Computed values

C1 Hf2 N1 (space group P4/mmm, No. 123) by PBEsol => density of states within about 0.2 eV of the Fermi energy 0.216 states/eV per atom, mean magnitude of the group velocity on the Fermi surface 9.057 10⁵ m/s
cubic SRO, at 12 GPa by PW91 (remark: not the ground state) => density of states within about 0.2 eV of the Fermi energy 0.536 states/eV per atom, spin polarisation in the vicinity of the Fermi level 4.77 %, maximum spin magnetic moment on a single atom 0.984 μ_B [expt.: SrRuO3 (perovskite, Pnma) at ambient pressure: ordered moment 1.4 μB (for Ru, neutron diffraction)]
Ir1 Si2 V1 (space group Pmc2₁, No. 26), -2% biaxial strain in the (001) plane by TPSS => density of states within about 0.2 eV of the Fermi energy 0.500 states/eV per atom
Fe1 Ir1 Re1 Ti1 (space group P4mm, No. 99) by TPSS => density of states within about 0.2 eV of the Fermi energy 0.662 states/eV per atom, mean magnitude of the group velocity on the Fermi surface 3.056 10⁵ m/s, spin polarisation in the vicinity of the Fermi level -26.28 %, maximum spin magnetic moment on a single atom 1.617 μ_B
Au1 Cd1 Mg2 (space group Fm3̄m, No. 225) by PBEsol => density of states within about 0.2 eV of the Fermi energy 0.282 states/eV per atom, mean magnitude of the group velocity on the Fermi surface 12.85 10⁵ m/s, modulus of rigidity (Hill average) 24.37 GPa, modulus of elasticity (Hill average) 65.75 GPa, elastic stiffness constant C11 81.91 GPa, elastic stiffness constant C12 67.93 GPa
Co1 In2 Li4 Zn1 (space group R3m, No. 160), +0.8% biaxial strain in the (10-10) plane by WC => density of states within about 0.2 eV of the Fermi energy 0.462 states/eV per atom, E(ε) − E(0) 0.797 meV/atom, average in-plane stress (σxx + σyy)/2 (tensile > 0) 0.906 GPa
Pt1 Ru3 (space group Imm2, No. 44), +2.25% biaxial strain in the (001) plane by PBEsol => density of states within about 0.2 eV of the Fermi energy 1.146 states/eV per atom, mean magnitude of the group velocity on the Fermi surface 3.788 10⁵ m/s, E(ε) − E(0) 26.38 meV/atom, average in-plane stress (σxx + σyy)/2 (tensile > 0) 13.06 GPa
Mo1 Re1 S4 (space group R3m, No. 160), at 6 GPa by optB88-vdW => density of states within about 0.2 eV of the Fermi energy 0.678 states/eV per atom